DFT results

compound  system  theory  remark  distance from the attacked Si to the molecule's Br [Å]
a-Si:H supercell of composition H12Si108 (hydrogen atomic fraction 10%)  reaction Si-H + HBr → Si-Br + H2 of one molecule with one Si-H bond, at one 1.5 Å bond picked as typical, with the attacked Si bonded to H at 1.50, Si at 2.38, Si at 2.39 and Si at 2.41 Å, and the leaving H to 1 Si, in the product  r2SCAN+rVV10  a learned potential made the glass  2.33